DFT results

With r2SCAN+rVV10, we obtain for C₁₆H₁₆O₅S (P-1, #2) a field gradient Vzz (S) of 7.44 ×10²¹ V/m², a field gradient's asymmetry (S) of 0.09, a quadrupole coupling size (S) of 12.5 MHz and a highest NQR line (S) of 6.25 MHz.
Calculations on CeTiSbO6 (P312) with HSE06 yield a sizes of the largest moments within atomic spheres (Ce) of 0.95 μB.